Simulation summary

Calculations on Mg substituting for Al adjacent to H at an interstitial site in α-aluminium oxide (charge -1, spin 1/2, about C3 symmetry, nucleus: Al with 6 O at 1.86 to 1.98 Å, 3.66 Å from the atom with the most spin, mean of 3 alike) with DD-PBE0 on HSE06 geometries (remark: this charge is never the stable one) yield a quadrupole coupling eQVzz/h of ²⁷Al of 2.10 MHz and a net spin on the atom (in its Voronoi cell) of 0.002 electrons. With DFT-HSE06, we obtain for Cl on N's site in wurtzite AlN (P63mc) (charge +1, spin 1/2, about Cs symmetry, nucleus: Al with 4 N at 1.86 to 1.90 Å, 4.91 Å from the atom with the most spin, mean of 2 alike) a quadrupole coupling eQVzz/h of ²⁷Al of 2.51 MHz, a field-gradient asymmetry η of 0.82, a net spin on the atom (in its Voronoi cell) of 0.010 electrons, a net s spin on the atom (in its PAW sphere) of 0.004 electrons, a net p spin on the atom (in its PAW sphere) of 0.003 electrons and a net d spin on the atom (in its PAW sphere) of 0.001 electrons.